First-principles data

At the vdW-DF-cx level, PdPtCo2O4 (C2/m) (+1% biaxial strain in the (010) plane) shows a density of states within about 0.2 eV of the Fermi level of 0.202 states/eV per atom.
According to DFT-PBE, W$_3$ZrN$_4$ (P3m1) has a density of states within about 0.2 eV of the Fermi level of 0.603 states/eV per atom.
According to DFT-PBEsol, Hf$_2$Sn$_2$PI (P4mm) (remark: doubtful) has a density of states within about 0.2 eV of the Fermi level of 0.242 states/eV per atom.
According to rSCAN, CdGeN$_2$ (P3m1) (+3% biaxial strain in the (0001) plane) has a density of states within about 0.2 eV of the Fermi level of 0.138 states/eV per atom.
At the DFT-PBE level, PtCoGeSi (Pm) shows a density of states within about 0.2 eV of the Fermi level of 0.257 states/eV per atom.
According to RPBE, FeCoSi$_4$ (R$\bar{3}$m) (at 10 GPa) has a density of states within about 0.2 eV of the Fermi level of 0.552 states/eV per atom.
At the DFT-PBE level, AgCuAu$_2$Sn$_2$ (Immm) (+1.5% uniaxial strain along [001]) shows a density of states within about 0.2 eV of the Fermi level of 0.361 states/eV per atom.
At the rSCAN level, TiMoS4 (P-6m2) (-0.5% uniaxial strain along [1-100]) (remark: doubtful) shows a density of states within about 0.2 eV of the Fermi level of 0.136 states/eV per atom.
At the SCAN level, HfRhGe (P-62m) (at 4 GPa) shows a density of states within about 0.2 eV of the Fermi level of 0.568 states/eV per atom.
At the DFT-PBEsol level, hcp Pd (remark: doubtful) shows a density of states within about 0.2 eV of the Fermi level of 2.342 states/eV per atom.
At the WC level, OsFe$_5$Pt$_2$ (Cmmm) shows a density of states within about 0.2 eV of the Fermi level of 1.247 states/eV per atom, a spin polarisation near the Fermi level of -4.33 % and a largest spin moment on one atom of 2.725 μB.
According to PBE+D3(BJ), HfSe$_2$ (P6$_3$/mmc) (at 2 GPa) has a density of states within about 0.2 eV of the Fermi level of 0.194 states/eV per atom and an enthalpy relative to the octahedral (1T) structure of 176.5 meV/atom.
At the MS2 level, NiSi (Pmmn) (-3% uniaxial strain along [001]) shows a density of states within about 0.2 eV of the Fermi level of 0.252 states/eV per atom, a mean Fermi velocity of 6.072 10⁵ m/s, an energy relative to the unstrained cell of 14.02 meV/atom and a uniaxial stress, positive in tension of -14.00 GPa.
According to DFT-PBEsol, TaWCo$_6$ (P$\bar{6}$m2) (-1.2% biaxial strain in the (11-20) plane) has a density of states within about 0.2 eV of the Fermi level of 0.914 states/eV per atom and an energy relative to the unstrained cell of 6.667 meV/atom.
According to DFT (LDA), TiCrC (P3m1) has a density of states within about 0.2 eV of the Fermi level of 1.038 states/eV per atom, a mean Fermi velocity of 1.531 10⁵ m/s, a spin polarisation near the Fermi level of -5.57 % and a largest spin moment on one atom of 0.179 μB.
According to DFT-PBE, TiPdSi$_2$ (Pmn2$_1$) (-4.5% biaxial strain in the (001) plane, other dimensions held) has a density of states within about 0.2 eV of the Fermi level of 0.396 states/eV per atom, an energy relative to the unstrained cell of 71.39 meV/atom and a mean in-plane stress, positive in tension of -19.59 GPa.
At the DFT-PBEsol level, Fe$_2$O$_3$ (R$\bar{3}$c) (-3% biaxial strain in the (0001) plane) shows a density of states within about 0.2 eV of the Fermi level of 0.760 states/eV per atom, a spin polarisation near the Fermi level of -97.84 %, a largest spin moment on one atom of 0.936 μB and a mean in-plane stress, positive in tension of -10.35 GPa. Experimentally, unstrained Fe2O3 (α, R-3c) has an ordered moment of 4.9 μB (for Fe, 4.2 K).
According to DFT-PBE, TiMo (Cmmm) has a density of states within about 0.2 eV of the Fermi level of 1.207 states/eV per atom, a mean Fermi velocity of 4.422 10⁵ m/s, a shear modulus (Hill average) of 42.58 GPa and a Young's modulus (Hill average) of 118.2 GPa.
At the DFT-r2SCAN level, Nb$_2$Zr$_2$N$_3$ (I4/mmm) shows a density of states within about 0.2 eV of the Fermi level of 0.451 states/eV per atom.
At the DFT (LDA) level, HfZrWN$_3$ (P3m1) shows a density of states within about 0.2 eV of the Fermi level of 0.419 states/eV per atom.
According to optB86b-vdW, ordered Ta$_{0.6}$Nb$_{0.4}$N (Amm2) (+1% biaxial strain in the (001) plane) has a density of states within about 0.2 eV of the Fermi level of 0.051 states/eV per atom.
According to DFT-PBEsol, GeSb$_2$Se$_4$ (R$\bar{3}$m) (remark: doubtful) has a density of states within about 0.2 eV of the Fermi level of 0.340 states/eV per atom.
According to DFT-r2SCAN, ordered Mg$_{0.5}$Zn$_{0.5}$SnO$_2$ (Pmmm) has a density of states within about 0.2 eV of the Fermi level of 0.272 states/eV per atom.
According to DFT-PBEsol, ordered Ba$_{0.5}$Sr$_{0.5}$RuO$_3$ (Amm2) (+2.4% uniaxial strain along [100], other dimensions held) has a density of states within about 0.2 eV of the Fermi level of 0.680 states/eV per atom, an energy relative to the unstrained cell of 6.913 meV/atom and a uniaxial stress, positive in tension of 7.580 GPa.